Simulation summary

1. Hf3Ga5 (space group No. 47): AM05 calculated energy band gap 0.00 eV
2. Y8Te3 (space group No. 12): BEEF-vdW mean density of states in a window of roughly ±0.4 eV centred on EF 1.096 states/eV per atom
3. Ti5Ru6 (space group Immm), -2% biaxial strain in the (100) plane: v2-sregTM calculated energy band gap 0.00 eV
4. MoWB4 (space group R-3m), R-3m order with 0% unlike pairs: r2SCAN atomic volume 9.1 Å³ per atom
5. Ru2PtNiAl4 (space group No. 99): AM05 mean density of states in a window of roughly ±0.2 eV centred on EF 0.445 states/eV per atom
6. ordered Hf0.5Zr0.5WSeTe3 (space group No. 6): vdW-DF mean density of states in a window of roughly ±0.4 eV centred on EF 0.627 states/eV per atom
7. NaScTe2 (space group No. 194): HSE06 atomic volume 29.3 Å³ per atom
8. Hg3ZnSe3Te (space group Pmm2): Stillinger-Weber (force field) atomic volume 28.1 Å³ per atom
9. KRbMnF5 (space group Pmmm): HSE06 highest spin moment of any atom 3.767 Bohr magnetons
10. TiNi6Ge6 (space group No. 191): HISS mean density of states in a window of roughly ±0.4 eV centred on EF 0.312 states/eV per atom, electron spin polarization in an energy window around EF -12.45 %, highest spin moment of any atom 1.043 Bohr magnetons
11. CsRbPdC2 (space group No. 156): MACE-MPA-0 (machine-learned potential) (remark: without LO-TO splitting) top zone-centre optical mode 1846 cm^-1
12. NpSn3 (space group No. 221), +3% biaxial strain in the (001) plane: r2SCAN mean density of states in a window of roughly ±0.4 eV centred on EF 0.786 states/eV per atom, highest spin moment of any atom 3.975 Bohr magnetons, strain energy per atom 10.50 meV/atom, avg. in-plane stress (+ = tension) 1.973 GPa; vs observed: unstrained NpSn3 (AuCu3 type, Pm-3m): ordered moment = 0.3 μB (for Np, Mössbauer resonance)